According to HSE (33% exact exchange) defect energies in mass action, arsenic-doped ZnTe with a dopant concentration of 10^17.45 cm⁻³, grown at 530 °C and anion share 0.47 (remark: an upper limit) has a log10 of the compensating charge per cm³ of 12.
According to r²SCAN, Ti2CdN (P63/mmc) has a formation energy of -1.11 eV/atom.
At the VASP (PBEsol) level, C-doped GaP (8×10¹⁶ cm⁻³) under +0.5% strain shows a binding energy of 44.8 meV, a rms radius of 2.52 nm and a freeze-out temperature of 158 K.
At the HSE06 level, orthorhombic YAgTe2 (Pnma) shows a theoretical least direct gap of 1.98 eV.
At the DFT code (r2SCAN) level, magnesium-doped GaN with a dopant concentration of 10^16.6 cm⁻³, grown at 1400 °C and anion share 1 shows a Fermi level at 300 K of 0.226 eV and an acceptor level of 0.218 eV.
According to r2SCAN+rVV10, the (10-10) facet of hexagonal NaSrAs (P-62m) has an ionisation energy by the slab's functional of 2.83 eV and an electron affinity by the slab's functional of 1.36 eV.
As measured, PbTiO3 (macedonite, tetragonal, P4mm) has a density of 7.82 g/cm³ (natural mineral). At the r²SCAN level, PX-phase PbTiO3 shows a density of 6.84 g/cm³, an energy above competing phases of 5 meV/atom and a cohesive energy of 5.74 eV/atom.
At the r2SCAN+rVV10 level, orthorhombic AcAlN2 (Cmce) shows a density of 7.77 g/cm³, an energy above competing phases of 71 meV/atom and a cohesive energy of 5.79 eV/atom.
As measured, YSb (Fm-3m) has a density of 5.97 g/cm³ (cubic) and a cohesive energy of 911 kJ/mol (heats of formation). At the PBE level, rock-salt YSb shows a density of 5.86 g/cm³, a cohesive energy of 4.62 eV/atom and a states at Fermi level of 0.14 per eV per atom.
According to r2SCAN+rVV10, rhombohedral K4AgBr5 (R-3m) has a theoretical least direct gap of 3.18 eV.
At the HSE06+D3 level, cubic BN (F-43m) shows a net magnetic moment of 0.00 μB/atom.
At the r²SCAN level, PbLu3V4O16 (I-4) shows a net magnetic moment of 0.00 μB/atom.
At the r²SCAN level, cubic Heusler LuPt2In shows a net magnetic moment of 0.00 μB/atom.
At the DFT code (r2SCAN, Freysoldt) level, silicon-doped AlGaN alloy (90% Al, doping level 10^19 cm^-3, growth conditions T = 715 °C and Δμ(N) = −1.1 eV) (remark: the most electrons that any dose of the donor gives) shows a log10 of the doping limit per cm³ of 15.16.
At the RPBE level, the (103) facet of tetragonal AcPd2P2 (I4/mmm) shows an adsorption energy of H by RPBE of 0.05 eV, an adsorption energy of CO by RPBE of -0.35 eV and an adsorption energy of H less that of CO by RPBE of 0.40 eV.
At the r²SCAN level, Y2PaPO4 (R-3m) shows a density of 6.77 g/cm³, an energy above competing phases of 38 meV/atom and a cohesive energy of 7.10 eV/atom.
According to RPBE, the (001) facet of tetragonal Rh2Ir2Be3 (I4/mmm) has a barrier to splitting gaseous N2 in RPBE of 1.30 eV, a barrier to splitting adsorbed N2 in RPBE of 1.79 eV, a transition-state energy for splitting N2 in RPBE of 1.30 eV, an adsorption energy of whole N2 in RPBE of -0.49 eV and an energy of N2's fragments side by side in RPBE of 1.00 eV.
According to VASP (PBE), the singly negative NV centre in zinc-blende SiC subjected to a lattice strain of (+2, +0.6, 0) percent has a zero-field splitting D of 1527 MHz and a dipolar coupling b of ¹³C at C1 of 22.1 MHz.
At the r²SCAN level, the (001) facet of tetragonal MgCoGe (P4/nmm) shows an adsorption energy of C by r2SCAN of 3.49 eV, an adsorption energy of CH3 by r2SCAN of 0.71 eV and an adsorption energy of C less that of CH3 by r2SCAN of 2.78 eV.
According to an estimate of Eu²⁺'s light (r2SCAN+U ΔSCF and a learned potential's force constants), rock-salt KBr (Fm-3m) has an estimated Stokes shift of Eu²⁺ of 0.19 eV and an estimated width of Eu²⁺'s emission band at 300 K of 168 meV.
At the r2SCAN+U+rVV10 level, orthorhombic CrOCl2 (Immm) (remark: the magnetic order is undecided) shows a net magnetic moment of 0.50 μB/atom.
According to r2SCAN+rVV10, tetragonal Na2Sc4Pd5 (I4/mmm) has a net magnetic moment of 0.00 μB/atom.
At the PBE level, the (001) facet of tetragonal CsThOs4P4 (P4/mmm) shows a surface energy of 0.26 J/m2.
According to r2SCAN+rVV10, rhombohedral SnSiO3 (R-3) has a density of 4.85 g/cm³, an energy above competing phases of 50 meV/atom and a cohesive energy of 5.70 eV/atom.